DFT results

compound  space group  system  theory  remark  result
Hf3ZrS8  P-4m2  -  hybrid DFT (HSE06)  -  calculated lowest direct bandgap 1.564 eV
Fe3Ir4NaO12  Immm  -  PBE+U  -  cell length a 7.588 Å; unit cell dimension b 7.620 Å; c-axis length 7.663 Å
Ba2O6SnTi  Pmm2  under uniaxial strain of -1.6% in the [001] direction  DFT (r2SCAN)  -  calculated electronic band gap 2.65 eV
GeSi3Sn2  Imm2  under uniaxial strain of +1.6% in the [001] direction  DFT (r2SCAN)  -  maximum distance from Ge to its first-shell neighbors 2.613 Å
MgHfHg6  P-6m2  -  DFT (PBE)  -  density of states within about 0.2 eV of the Fermi energy 0.500 states/eV per atom
O3SmV  Pm-3m  -  DFT (PBEsol)  -  ΔHf -2.95 eV/atom
InN7Sc6  R-3m  -1% (0001) biaxial strain  DFT (PBEsol)  -  cell length a 3.156 Å; c-axis length 54.61 Å; theoretical density 5.103 g cm⁻³; mean NN distance 2.231 Å; minimum distance from In to its nearest neighbors 2.288 Å; maximum distance from In to its first-shell neighbors 2.288 Å
AlAsB2P2  P3m1  +1% (10-10) biaxial strain  DFT (PBE)  -  density of states within about 0.2 eV of the Fermi energy 0.234 states/eV per atom
AlB2-type B2Sc  -  -  DFT (r2SCAN)  without LO-TO splitting  maximum zone-center phonon frequency (no LO-TO splitting) 753 cm^-1
Pb2Th  P4/nmm  -  DFT (PBEsol)  -  lowest zone-centre optic mode frequency (negative when imaginary) 32.60 cm^-1
Ta2O5  Pmmn  -2% biaxial strain in the (100) plane  DFT (PBEsol)  -  energy relative to the unstrained structure 17.87 meV/atom; average in-plane stress (σxx + σyy)/2 (tensile > 0) -10.21 GPa
Cu2H  C2/m  -  vdW-DF-cx  -  calculated electronic band gap 0.00 eV